First-principles data

crystal; space group; system; method; remark; ρ [g/cm^3]; ΔV/V_0 vs. the defect-free crystal with equal site count (uncertainty ≥ 0.5 percentage points) [%]
RuAl; Pm-3m; randomly placed F atoms on Ru sites, 11.8 per 100 lattice sites, or 24% of the Ru sites; DFT (PBEsol); the lattice partly rebuilt itself on relaxing; 6.67; 2.6